bilayer with PdS2 on top of SnSe
functional: r2SCAN+rVV10 with HSE06 band edges
remark: this method failed a lab check: barrier for holes
valence-band offset (SnSe minus PdS2): 1.35 eV

bilayer with phosphorene on top of MoSi2N4
functional: r2SCAN+rVV10 with HSE06 band edges
remark: this method failed a lab check: barrier for holes
valence-band offset (MoSi2N4 minus phosphorene): -0.610 eV

GeBi2Te4 on MoSe2
functional: r2SCAN+rVV10 with HSE06 band edges
remark: this method failed a lab check: barrier for holes
valence-band offset (MoSe2 minus GeBi2Te4): -0.249 eV

bilayer with LaOBr on top of ZrNBr
functional: r2SCAN+rVV10 with HSE06 band edges
remark: this method failed a lab check: barrier for holes
valence-band offset (ZrNBr minus LaOBr): 0.900 eV

bilayer with MoSTe on top of PtSe2
functional: r2SCAN+rVV10 with HSE06 band edges
remark: this method failed a lab check: barrier for holes
valence-band offset (PtSe2 minus MoSTe): -0.906 eV

bilayer with WSeTe on top of PtSe2
functional: r2SCAN+rVV10 with HSE06 band edges
remark: this method failed a lab check: barrier for holes
valence-band offset (PtSe2 minus WSeTe): -1.03 eV

bilayer with HfSSe on top of GaS
functional: r2SCAN+rVV10 with HSE06 band edges
remark: this method failed a lab check: barrier for holes
valence-band offset (GaS minus HfSSe): -0.635 eV

bilayer with Ca(OH)2 on top of Mo0.75W0.25S2
functional: r2SCAN+rVV10 with HSE06 band edges
remark: this method failed a lab check: barrier for holes
valence-band offset (Mo0.75W0.25S2 minus Ca(OH)2): -0.0142 eV

GaS on HgI2
functional: r2SCAN+rVV10 with HSE06 band edges
remark: this method failed a lab check: barrier for holes
valence-band offset (HgI2 minus GaS): 0.370 eV

bilayer with PtTe2 on top of WSeS
functional: r2SCAN+rVV10 with HSE06 band edges
remark: this method failed a lab check: barrier for holes
valence-band offset (WSeS minus PtTe2): -1.27 eV

bilayer with Mo0.75W0.25Te2 on top of PtSTe
functional: r2SCAN+rVV10 with HSE06 band edges
remark: this method failed a lab check: barrier for holes
valence-band offset (PtSTe minus Mo0.75W0.25Te2): 0.0793 eV

bilayer with SnO on top of SnSe2
functional: r2SCAN+rVV10 with HSE06 band edges
remark: this method failed a lab check: barrier for holes
valence-band offset (SnSe2 minus SnO): -0.301 eV

bilayer with CdCl2 on top of HfSe2
functional: r2SCAN+rVV10 with HSE06 band edges
remark: this method failed a lab check: barrier for holes
valence-band offset (HfSe2 minus CdCl2): 3.03 eV

bilayer with LaOI on top of MoS2
functional: r2SCAN+rVV10 with HSE06 band edges
remark: this method failed a lab check: barrier for holes
valence-band offset (MoS2 minus LaOI): 0.754 eV

bilayer with WTeS on top of PdS2
functional: r2SCAN+rVV10 with HSE06 band edges
remark: this method failed a lab check: barrier for holes
valence-band offset (PdS2 minus WTeS): -0.184 eV

bilayer with CaFI on top of WTeS
functional: r2SCAN+rVV10 with HSE06 band edges
remark: this method failed a lab check: barrier for holes
valence-band offset (WTeS minus CaFI): 1.02 eV

bilayer with ZrS2 on top of Mo0.5W0.5S2
functional: r2SCAN+rVV10 with HSE06 band edges
remark: this method failed a lab check: barrier for holes
valence-band offset (Mo0.5W0.5S2 minus ZrS2): 0.870 eV

bilayer with WS2 on top of Mo0.5W0.5Se2
functional: r2SCAN+rVV10 with HSE06 band edges
remark: this method failed a lab check: barrier for holes
valence-band offset (Mo0.5W0.5Se2 minus WS2): 0.400 eV

bilayer with Mo0.75W0.25Se2 on top of WSTe
functional: r2SCAN+rVV10 with HSE06 band edges
remark: this method failed a lab check: barrier for holes
valence-band offset (WSTe minus Mo0.75W0.25Se2): 0.824 eV

bilayer with GeS on top of PbI2
functional: r2SCAN+rVV10 with HSE06 band edges
remark: this method failed a lab check: barrier for holes
valence-band offset (PbI2 minus GeS): -1.32 eV

bilayer with ZrSeS on top of Bi2Te2S
functional: r2SCAN+rVV10 with HSE06 band edges
remark: this method failed a lab check: barrier for holes
valence-band offset (Bi2Te2S minus ZrSeS): 0.505 eV

bilayer with MoTeS on top of WSTe
functional: r2SCAN+rVV10 with HSE06 band edges
remark: unreliable, as it has next to no gap; this method failed a lab check: barrier for holes
valence-band offset (WSTe minus MoTeS): 1.15 eV

bilayer with CaI2 on top of WTeS
functional: r2SCAN+rVV10 with HSE06 band edges
remark: this method failed a lab check: barrier for holes
valence-band offset (WTeS minus CaI2): 1.05 eV

CH on GeSe
functional: r2SCAN+rVV10 with HSE06 band edges
remark: this method failed a lab check: barrier for holes
valence-band offset (GeSe minus CH): 0.477 eV

bilayer with WSeS on top of In2Se3-tet
functional: r2SCAN+rVV10 with HSE06 band edges
remark: this method failed a lab check: barrier for holes
valence-band offset (In2Se3-tet minus WSeS): 0.416 eV

bilayer with WSeS on top of MoTeSe
functional: r2SCAN+rVV10 with HSE06 band edges
remark: this method failed a lab check: barrier for holes
valence-band offset (MoTeSe minus WSeS): 0.144 eV

bilayer with PbI2 on top of SnS2
functional: r2SCAN+rVV10 with HSE06 band edges
remark: this method failed a lab check: barrier for holes
valence-band offset (SnS2 minus PbI2): -0.581 eV

bilayer with ZrSe3 on top of MoS2
functional: r2SCAN+rVV10 with HSE06 band edges
remark: this method failed a lab check: barrier for holes
valence-band offset (MoS2 minus ZrSe3): -0.391 eV

bilayer with BN on top of PdSe2
functional: r2SCAN+rVV10 with HSE06 band edges
remark: this method failed a lab check: barrier for holes
valence-band offset (PdSe2 minus BN): 0.780 eV

bilayer with In2Se3-tet on top of PtSeS
functional: r2SCAN+rVV10 with HSE06 band edges
remark: this method failed a lab check: barrier for holes
valence-band offset (PtSeS minus In2Se3-tet): -1.16 eV

bilayer with Mo0.5W0.5S2 on top of PtTeS
functional: r2SCAN+rVV10 with HSE06 band edges
remark: this method failed a lab check: barrier for holes
valence-band offset (PtTeS minus Mo0.5W0.5S2): -0.373 eV

SnSb2Te4 on MoTe2
functional: r2SCAN+rVV10 with HSE06 band edges
remark: this method failed a lab check: barrier for holes
valence-band offset (MoTe2 minus SnSb2Te4): -0.114 eV